At the TM level, the Mg(Sb)⁰ defect (5-fold site) in tetragonal MgLa₂Ni₄Sb₃ in P4̄m2, tetragonal (30-atom simulation cell, with respect to the elemental phases) (remark: doubtful: it includes the strain energy of another functional's geometry) shows a defect formation enthalpy ΔHf of 2.5 eV. According to DFT-LDA, the Al(Y)⁰ defect in tetragonal YRhAl₅ in P4/mmm, tetragonal (56-atom simulation cell, with respect to the elemental phases) (remark: doubtful: it includes the strain energy of another functional's geometry) has a defect formation enthalpy ΔHf of 3.4 eV. According to PET-OMAD-S (machine-learned potential), the V(Sn)⁰ defect in tetragonal Ti₂TaSn in P4₂/mmc, tetragonal (32-atom simulation cell, with respect to the elemental phases) has a defect formation enthalpy ΔHf of 4.1 eV. According to PET-OMat-S (machine-learned potential), the V(Au)⁰ defect (12-fold site) in monoclinic Sc₆Au₅Ga in C2/m, monoclinic (36-atom simulation cell, with respect to the elemental phases) has a defect formation enthalpy ΔHf of 2.1 eV. According to DFT (PBEsol), the V(Pd)⁰ defect in orthorhombic Cs₂PdH₂ in Pnnm, orthorhombic (30-atom simulation cell, with respect to the elemental phases) has a defect formation enthalpy ΔHf of 0.9 eV. According to DFT-LDA, a neutral O vacancy (4-fold site) in Bi2InO4F in C2/m (24-atom cell, from the pure elements) (remark: doubtful: it includes the strain energy of another functional's geometry) has a defect formation enthalpy ΔHf of 4.2 eV. At the r2SCAN meta-GGA level, the Sc(Hf)⁰ defect in monoclinic Sc₂HfTaC₄ in P2/m, monoclinic (32-atom simulation cell, with respect to the elemental phases) shows a defect formation enthalpy ΔHf of 1.7 eV. According to DFT (PBEsol), the V(Pt)⁰ defect (site 3 of 3) in tetragonal La₂ScPt₄Al₃ in P4̄m2, tetragonal (30-atom simulation cell, with respect to the elemental phases) has a defect formation enthalpy ΔHf of 3.2 eV.